{"compound": "Ni5PtB6", "space_group": "Cm", "method": "DFT-r2SCAN", "volume per atom [A^3/atom]": 9.2}